Calculated properties

Q: What does DFT-r2SCAN give for a nitrogen–scandium defect pair (N<sub>O</sub>–Sc<sub>Hf</sub>) in ordered Hf<sub>0.5</sub>Zr<sub>0.5</sub>O<sub>2</sub> (Pc) (ordered alloy, lowest-energy configuration for each charge state) (remark: the supercell may bias an open shell's anisotropy; not checked against measurements)?
A: The rate of change of the formation energy with equibiaxial tensile strain in (001), charge +1, Fermi level at the top of the valence band is -32 meV/% and the strain derivative of the defect formation energy under uniaxial tension along [100], charge state +1, Fermi level at the VBM is 24 meV/%.

Q: What does rev-vdW-DF2 give for the reaction Ni(dmap)* → Ni(CH3N(CH3)CH2C(CH3)O)* + H* on Al-terminated Ni2Al3(10-11) (dmap: 1-dimethylamino-2-propoxide) (remark: this method missed its lab check)?
A: The reaction barrier measured from the adsorbed reactant is 1.50 eV.

Q: What does PBEsol on HSE06 geometries give for a tin–tungsten defect pair (Sn<sub>Hf</sub>–W<sub>Hf</sub>) in monoclinic hafnium oxide (charge -2, spin 1, about C1 symmetry, nucleus: Hf with 7 O at 2.06 to 2.26 Å, 3.39 Å from the atom with the most spin)?
A: The net spin within the atom's Voronoi cell is 0.009 electrons.

Task: estimate the rev-vdW-DF2 result for an ordered monolayer of the carboxylic acid C12H24O3 (R-COOH → RCOO* + H*, R = 11-hydroxyundecyl, H* on a surface anion) on bare (101) surface of anatase TiO<sub>2</sub> (remark: not checked against measurements; a small difference, which magnifies errors).
Answer: differential reaction energy per molecule from 2.58 to 3.45 molecules/nm² (negative = favorable) -2.0 eV and differential reaction energy per molecule from 3.45 to 5.17 molecules/nm² (negative = favorable) -2.3 eV

Task: estimate the rev-vdW-DF2 result for the band of the bend of OH bonded to Hf (the higher in wavenumber of 2 such; one mode per cell) at the reacting site after the step O-Hf(NEtMe)(OH)2* + H2O → O-Hf(OH)3* + HNEtMe (earlier: Hf(NEtMe)4 binds at O-H and loses NEtMe as HNEtMe, then H2O replaces the grafted group's NEtMe with OH, releasing HNEtMe (twice)) on (101)-oriented alpha-cristobalite SiO<sub>2</sub> with 4.9 Q3 Si-OH surface sites per nm² (slab model with a cell area of 1.6 nm²) (remark: such values missed their lab check in r2SCAN+rVV10; the product may have lower forms; less sure, as it couples to atoms that were held).
Answer: ω<sub>harm</sub> 738 cm-1

Q: What does r2SCAN on HSE06 geometries give for an arsenic–hydrogen defect pair (As<sub>N</sub>–H<sub>i</sub>) in hexagonal gallium nitride (charge 0, spin 1/2, about Cs symmetry, nucleus: N with 4 Ga at 1.93 to 1.95 Å, 4.75 Å from the atom with the most spin, mean of 2 alike) (remark: this charge is never the stable one)?
A: The ¹⁴N nuclear quadrupole coupling constant is -0.38 MHz and the net spin within the atom's Voronoi cell is 0.011 electrons.

Q: What does transition-state theory on rev-vdW-DF2//r2SCAN+rVV10 give for the etch step (*Ge)2(*GeH)Ge(SH) + HF(g) + HF(g) → (*Ge)(*GeH)GeF(SH) + *GeH + HF(g) (HF breaking the Ge-Ge back bond, with a second HF as the proton's relay) on one-SH-one-H-per-dimer Ge(100)-(2×1) with all SH on the same side of the row (site Ge starting with bonds to S at 2.26 Å and to Ge at 2.45, 2.46, 2.50 Å, 1.28 nm² cell) (remark: r2SCAN+rVV10 missed its lab check on barriers)?
A: The log10 k<sub>ads</sub>→TS (s⁻¹) at 25 °C, adsorbed state as reactant is -8.3, the log10 k<sub>ads</sub>→TS (s⁻¹) at 250 °C, adsorbed state as reactant is 0.8 and the log10 k<sub>ads</sub>→TS (s⁻¹) at 600 °C, adsorbed state as reactant is 5.6.

Q: What does rev-vdW-DF2 give for AlHI<sub>2</sub> adsorbed on η2-CuAl(001) terminated by Al and Cu (axes b < c < a)?
A: The minimum adsorbate–surface Al–Cu distance is 2.35 Å, the shortest Al-Al bond length at the adsorbate/surface interface is 2.71 Å, the minimum adsorbate–surface H–Al distance is 1.77 Å, the minimum adsorbate–surface I–Al distance is 2.83 Å, the Al–H bond length in the adsorbate is 1.77 Å and the longest intra-adsorbate Al-I bond length is 2.71 Å.

Q: What does DFT-r2SCAN give for a Zn atom (bonded to 5 O; to 6 O without the defect; 3.84 Å from the defect) at interstitial H (charge +1; as a hydroxyl; nearest metals Ga at 2.3 Å, Ga at 2.8 Å, Ga at 2.9 Å, Zn at 2.9 Å and Ga at 3.1 Å) in amorphous Ga-Zn oxide (Ga:Zn = 5:1) (remark: not checked against measurements; a learned potential made the glass; without the cell's charged background, about 0.2 eV higher per unit of positive charge; with the core hole its sign may differ)?
A: The Zn 1s binding energy shift in the initial-state approximation, relative to the Zn mean in the pristine film is -0.11 eV and the initial-state chemical shift of the Zn 1s XPS binding energy from the same atom's defect-free value is -0.03 eV.

Task: estimate the PBEsol on HSE06 geometries result for an arsenic–nitrogen defect pair (As<sub>C</sub>–N<sub>C</sub>) in C (carbon) (Fd-3m) (charge +1, spin 1/2, about Cs symmetry, nucleus: As with 1 N at 1.71 Å and 3 C at 1.77 to 1.78 Å, part of the defect, 2.71 Å from the atom with the most spin) (remark: the isotropic part lacks core polarization; in a test radical the isotropic part was over 25% off the all-electron value).
Answer: ⁷⁵As isotropic hyperfine coupling constant a<sub>iso</sub> -4.35 MHz and ⁷⁵As anisotropic hyperfine constant b (A∥ = a + 2b) -0.56 MHz

Q: What does DFT-r2SCAN give for C_i near the interface of nitrided SiO<sub>2</sub> with polar-face 4H-SiC (1.8 Å into the amorphous SiO2 from interface 1, the Si face, (0001), of 4H-SiC against nitrided SiO2, bonded to 1 C + 1 H at charge +2, bonded to 1 C + 2 Si at charge -2, Fermi level at the VBM of 4H-SiC, against graphite) (remark: one site in one model; its rebonding leaves an atom further out short of a bond; the defect moves or rebonds away from this site; not converged with the cell's size; not checked against measurements)?
A: The E^f (q = +2) is -0.29 eV.

Task: estimate the B3LYP-D4/C-PCM result for transition state 1 of the Ge(SiH<sub>3</sub>)(OH)F-SiH<sub>3</sub> + OH⁻ reaction in water (Ge–Si scission, cluster model of SiGe) (3 further explicit waters, etchant at 1 mol/L, associative path; at this point: Ge-O forms and H transfer).
Answer: Ge–Si_LG distance (LG: leaving group) 2.397 Å, magnitude of the unstable-mode frequency 636 cm-1, length of the forming Ge–O bond 2.314 Å and ∠(incoming group···central atom–leaving group) 86 deg

Task: estimate the RPBE on r2SCAN geometries result for vacancy-mediated migration of osmium in TiAl<sub>3</sub> (titanium trialuminide) (I4/mmm) (initial configuration Os on Al site plus V(Al), ground-state pair has Os shifted to the Ti site) (remark: the same calculation in r2SCAN missed its lab check).
Answer: E<sub>a</sub> for diffusion at constant c<sub>v</sub> 0.97 eV

Task: estimate the r2SCAN+rVV10 result for polar orthorhombic (Pca21) Hf<sub>0.5</sub>Zr<sub>0.5</sub>O<sub>2</sub> with Lu on 6.25% of the cation sites and compensating vacancies on 1.56% of the O sites (lattice-matched to the polar phase's (001) plane under +2% biaxial strain, own minimum-energy orientation, cation disorder from a single Hf<sub>15</sub>Zr<sub>15</sub>Lu<sub>2</sub>O<sub>63</sub> SQS).
Answer: effective coordination number of O 3.3 and average first-shell bond length of O 2.147 Å

Task: estimate the r2SCAN on rescaled PBEsol geometries result for an isolated 1.19 nm thick (0001) slab of Co (cobalt) (P6<sub>3</sub>/mmc) (6 atomic planes, ordered array of 9.6 N adatoms per nm² on the upper surface).
Answer: electronic density of states D(E<sub>F</sub>) per atom of the conducting material 0.733 states/(eV atom)

Q: What does rev-vdW-DF2 give for the reaction CH3CH2I* → CH2CH2I* + H* on Ru(0001) precovered with 9.8 O per nm² (1.02 nm² cell) (remark: the barrier may be too high, as the path starts above the reactants' lowest state)?
A: The C-H separation at the saddle point for the dissociating bond is 1.59 Å, the absolute value of the transition-state imaginary frequency, frozen slab is 882 cm-1, the transition-state net Bader charge of the adsorbate is 0.15 e and the E<sub>ZPE</sub>(TS) − E<sub>ZPE</sub>(IS) is -0.15 eV.

Task: estimate the LAK on r2SCAN geometries result for a Zn atom (neighbours O at 2.02, 2.02 and 2.08 Å; H at 1.58 Å; nearest metal Ga at 2.84 Å; 1.58 Å from the defect) at interstitial H (charge -1; as H on metal; nearest metals Zn at 1.6 Å, Zn at 1.8 Å, Ga at 3.1 Å, Ga at 3.2 Å and Zn at 3.3 Å) in amorphous ternary oxide containing gallium and zinc in a mole ratio of 1 to 1 (remark: such values missed their lab check; a learned potential made the glass; usually not the lowest form at this charge).
Answer: ⁶⁷Zn quadrupolar coupling constant C_Q 35.7 MHz and quadrupolar asymmetry parameter η<sub>Q</sub> 0.51

Task: estimate the DFT-r2SCAN result for diffusion of the pair of substitutional Ti and a vacancy on Si sites along the Σ11 (113)[1-10] symmetric tilt grain boundary in fluorite NiSi2 (remark: not checked against measurements).
Answer: diffusion barrier along [1-10] 2.18 eV, diffusion barrier along [33-2] 3.27 eV, minimum migration barrier over directions, relative to the bulk value 0.81 eV and migration barrier in the easiest direction minus the bulk's, plus the segregation energy -0.82 eV

Task: estimate the DD-r2SCAN result for zinc substituting for germanium in tetragonal germanium dioxide (total magnetization (μB): 3 for q = +1, 2 for q = 0) (remark: such values missed their lab check).
Answer: PL band width W(0 K) for electron capture by the +1 state 0.55 eV

Task: estimate the LAK on r2SCAN geometries result for a Ga atom (bonded to 4 O; 3.55 Å from the defect) at an O vacancy with one H 6.0 Å away (charge -1; as H on metal; the missing O was bonded to 1 In and 2 Ga; the metals nearest to the vacant site are In at 2.0 Å, Zn at 2.3 Å, Ga at 2.5 Å, Ga at 3.0 Å and In at 3.1 Å) in amorphous mixed oxide of indium, gallium and zinc in the atomic proportions 2:3:1 (remark: such values missed their lab check; a learned potential made the glass; it may ionize in a larger cell; metals trap two of the electrons, and in HSE06 such forms are almost never as stable as charge +1).
Answer: C_Q(⁷¹Ga) 8.6 MHz

Q: What does PBEsol on rescaled r2SCAN geometries give for an isolated 2.88 nm thick (001) slab of Al<sub>3</sub>Hf (I4/mmm) (D0_22, 13-layer slab with Al termination on both sides) (remark: not checked against measurements)?
A: The energy per atom relative to the bulk crystal at 0 K (excess atoms referenced to Al metal) is 0.101 eV per atom and the excess energy normalised by nominal surface area (T = 0 K, extra atoms referred to aluminum metal) is 1.37 J m-2.

Task: estimate the DFT-r2SCAN result for an O atom (bonded to 3 Zn; to 1 Ga and 3 Zn without the defect; 2.45 Å from the defect) at interstitial H (charge -1; as a hydroxyl; nearest metals Zn at 2.2 Å, Zn at 2.4 Å, Ga at 2.4 Å, Zn at 2.7 Å and Zn at 2.8 Å) in amorphous mixed oxide of indium, gallium and zinc in the atomic proportions 1:3:6 (remark: not checked against measurements; a learned potential made the glass; metals trap two of the electrons, and in HSE06 such forms are almost never as stable as charge +1; includes a lasting rearrangement of the glass; without the cell's charged background, about 0.2 eV higher per unit of positive charge; with the core hole its sign may differ).
Answer: O 1s binding energy shift in the initial-state approximation, relative to the O mean in the pristine film -0.57 eV and initial-state chemical shift of the O 1s XPS binding energy from the same atom's defect-free value -1.02 eV

Task: estimate the PBEsol ΔSCF on HSE06 geometries result for an In atom (bonded to 4 O at 2.11 to 2.21 Å; 2.6 Å from the defect's centre; 0.4 Å into the amorphous Al2O3 from the interface) at an O vacancy with added 2 F (charge 0; 2.3 Å into the amorphous Al2O3 from the interface) in a stack of amorphous InGaZnO<sub>4</sub> capped with amorphous Al<sub>2</sub>O<sub>3</sub> (remark: atoms' shifts narrowly missed their lab check; one small model of the interface).
Answer: XPS binding-energy shift of In 3d from the same atom's defect-free value 0.46 eV, contribution of initial-state effects to the indium 3d XPS shift compared with the same atom without the defect 0.53 eV and In 3d ΔBE, final-state part (with defect minus without, same atom) -0.07 eV

Task: estimate the CCSD(T)//ωB97X-D3(BJ) result for the gas-phase dissociation MoCp(OMe) → Mo(OMe) + Cp (remark: not checked against measurements).
Answer: BDE(0 K) 4.39 eV

Task: estimate the DFT-r2SCAN result for an ordered substitutional alloy with O occupying 1/8 of the N sites in AlN (aluminum nitride) (P6<sub>3</sub>mc) (wz-Al<sub>8</sub>N<sub>7</sub>O, charge-neutral, SG Cm, shear loading on (10-10) along [-12-10], remaining stresses relaxed) (remark: the cell distorts with no load, and only one orientation of that was followed).
Answer: ΔV/V<sub>0</sub> at shear strain γ = 1.4% 0.1 %, ΔV/V<sub>0</sub> at shear strain γ = 3.5% 0.1 %, ΔV/V<sub>0</sub> at shear strain γ = 7% 0.2 %, ΔV/V<sub>0</sub> at shear strain γ = 10.5% 0.2 %, ΔV/V<sub>0</sub> at shear strain γ = 14% 0.0 % and ΔV/V<sub>0</sub> at shear strain γ = 17.5% -0.3 %

Q: What does DD-RSH-CAM give for tin substituting for selenium in ordered ZnSe<sub>0.25</sub>S<sub>0.75</sub> (P-43m) (ordered phase of the alloy)?
A: The E<sub>ZPL</sub> (hole capture, initial charge 0) is 1.89 eV, the reorganization energy for hole capture by the q = 0 defect is 0.49 eV, the average phonon energy for hole capture in charge state 0 is 24 meV, the Huang–Rhys factor (lower bound) for hole capture in the 0 charge state is 20.1, the classical activation barrier to radiationless hole capture at a centre of charge 0 is 1.00 eV and the peak emission energy E<sub>em</sub> for hole capture at charge 0 (if radiative) is 1.40 eV.

Q: What does ωB97M-V/SMD//B3LYP-D4 give for the oxidative reaction of H<sub>2</sub>O<sub>2</sub> with the Si–H bond of the silicon model cluster SiH(SiH<sub>3</sub>)F–H in aqueous medium (stepwise oxidation mechanism, 3 additional explicit waters, etchant concentration 1 mol/L) (remark: this method missed its lab check)?
A: The Gibbs free energy barrier at 25 °C (largest rise from the reactants or any preceding minimum) is 112.2 kJ mol⁻¹, the log10 of the pseudo-first-order Eyring rate constant per bond in s⁻¹ at 25 °C and 1 mol/L etchant is -6.9 and the log k<sub>2</sub> (Eyring, per bond, k<sub>2</sub> in M⁻¹ s⁻¹, 25 °C, infinite dilution) is -6.9.

Task: estimate the DFT-r2SCAN result for hydrogen at an interstitial site in NbSi<sub>2</sub> (niobium disilicide) (P6<sub>2</sub>22) (most favorable position, H surrounded by 2 Si and 2 Nb atoms, with respect to H in gaseous H<sub>2</sub>) (remark: not checked against measurements).
Answer: dissolution energy neglecting zero-point vibrations 0.78 eV and zero-point-corrected energy of solution ΔE<sub>sol</sub> 0.85 eV

Q: What does r2SCAN molecular dynamics give for one impact of a neutral 25 eV Ar atom on β-Si<sub>3</sub>N<sub>4</sub> (0001) face with 6.0 NH<sub>2</sub>/nm² plus 6.0 NH/nm², after 4.0/nm² of the NH<sub>2</sub> were swapped for Cl (incident along the normal, aimed at a point 0.1 Å from the highest Si atom, on a line that passes 0.53 Å from H 0.8 Å above the top and 0.93 Å from N at the top, slab at 0 K) (remark: the total energy wasn't well conserved; one trajectory, not a mean)?
A: The max. recoil energy (target Si atoms) is 1.47 eV, the max. recoil energy (target N atoms) is 6.07 eV, the max. recoil energy (target H atoms) is 2.16 eV and the max. recoil energy (target Cl atoms) is 0.63 eV.

Task: estimate the r2SCAN+rVV10 result for a surface Pt atom (bonded to H and 9 Pt; 0.1 Å above the adsorbate-free surface's top heavy atom) beside reacted SiH2I2 (split into SiH (on Pt), H (on Pt) and 2 × I (on Pt)) on clean Pt(111) surface (coverage 0.94 × 10¹⁴ cm⁻²) (remark: other products may be lower).
Answer: internuclear distance of the platinum-hydrogen bond 1.74 Å, smallest bonded Pt–Pt distance 2.73 Å and longest Pt–Pt bond length 2.83 Å

Q: What does optB86b-vdW on r2SCAN geometries give for gallium substituting for silicon in WSi<sub>2</sub> (tungsten disilicide) (I4/mmm) (remark: not checked against measurements; may not be converged with the cell's size)?
A: The solution energy of Ga relative to bulk Ga and bulk Si is 0.41 eV.

Q: What does r2SCAN+rVV10 give for the reaction Ga* + 3 F* + 3 iPrOH(g) → Ga vacancy + Ga(OiPr)3(g) + 3 HF(g) at a top Ga atom (originally bonded to 5 F) on GaF<sub>3</sub>(01-12) slab at its fivefold-coordinated site (in-plane supercell area: 2.01 nm2) (remark: this method missed its lab check on which materials etch)?
A: The overall reaction energy, normalized per atom removed is 5.42 eV.